First-principles data

According to r2SCAN+U, Cu2P3O9 (No. 12) has a P–O nearest-neighbor distance of 1.48 Å and a Cu–O nearest-neighbor distance of 1.93 Å. At the r2SCAN+rVV10 level, C26H28CoN6O8 (No. 2) shows a H–O nearest-neighbor distance of 0.97 Å, a N–H nearest-neighbor distance of 1.02 Å, a H–C nearest-neighbor distance of 1.08 Å, a N–C nearest-neighbor distance of 1.16 Å, a C–O nearest-neighbor distance of 1.26 Å and a C–C nearest-neighbor distance of 1.38 Å.